DFT results

| Crystal | Symmetry | Method | Result |
|---|---|---|---|
| Ac₂CoRhO₆ | P2₁/c, #14 | r2SCAN+U | mean Bader charge (Co) 1.44 e; mean Bader charge (Rh) 1.53 e; mean Bader charge (Ac) 2.29 e; mean Bader charge (O) -1.26 e |
| K2SrPbF8 | P2/m | DFT-r2SCAN | mean Bader charge (K) 0.90 e; mean Bader charge (Sr) 1.73 e; mean Bader charge (Pb) 2.50 e; mean Bader charge (F) -0.75 e |